[r²SCAN] Fe6AlSn (P4/mmm, tetragonal): mean energy of a set of vacancies = 0.80 eV
[HSE] K3NbS4 (Pnma, orthorhombic): calculated least direct gap = 3.31 eV
[r²SCAN] beta-BiNbO4: static permittivity = 47.5 [experiment: BiNbO4 (Pnna): static permittivity = 41 (ceramic, sintered at 920 C with ZnO-B2O3 aid, microwave frequency)]
[r²SCAN] YZrNi2 (P2_1/m, monoclinic): density = 6.78 g/cm³, energy above competing phases = 5 meV/atom, cohesive energy = 5.18 eV/atom, states at Fermi level = 0.68 per eV per atom
[r²SCAN+U] ZnNiGeO4 (Imma, orthorhombic): bulk modulus = 201 GPa
[G0W0 with spin-orbit coupling] defect chalcopyrite HgGa2Se4 (I-4, tetragonal): calculated band gap = 1.96 eV [experiment: band gap = 1.95 eV (defect chalcopyrite, 298 K)]
[r²SCAN+rVV10] Cu2BeSiTe4 (I-42m, tetragonal), neutral vacancy on the Cu sublattice (VCu): change of the net moment by a vacancy = 0.00 μB
[r²SCAN+U ΔSCF, scaled to measurement] SrAl2SiO3N2 (P2_12_12_1, orthorhombic): estimated energy of Ce³⁺'s lowest 4f-5d absorption = 3.97 eV
[r²SCAN+rVV10] Cd11Zn4PtTe16 (I-42m, tetragonal): energy of formation = -0.45 eV per atom
[r²SCAN] BaAuZn2Ge (I4mm, tetragonal): energy of formation = -0.51 eV per atom
[HSE] Bi2O2S (Pnnm, orthorhombic): calculated least direct gap = 2.10 eV, calculated band gap with spin-orbit coupling = 1.28 eV, density = 8.95 g/cm³
[PBE0] Y3InO6 (R-3, rhombohedral): volume = 14.4 Å³ per atom
[r²SCAN] MnGeN2 (Pna2_1, orthorhombic), H interstitial (H_i): binding energy of one added H atom = -1.23 eV, volume that one added H atom takes up = 0.7 Å³, change of the cell's net moment with one H atom added = 1 μB
[RPA, on RPBE's structures] hexagonal Pd2Ge (P-62m, hexagonal), (10-11) facet: adsorption energy of H in the RPA = -0.09 eV, adsorption energy of CO in the RPA = -0.96 eV, adsorption energy of H less that of CO in the RPA = 0.88 eV
[GGA-PBEsol] antifluorite Mg2Si: density = 2.01 g/cm³, energy above competing phases = -33 meV/atom [experiment: density = 2 g/cm³ (293 K, approximate value)]
[r²SCAN] L13 Pt3Cu, B interstitial (B_i): binding energy of one added B atom = 0.10 eV, volume that one added B atom takes up = 10.1 Å³, change of the cell's net moment with one B atom added = 0.00 μB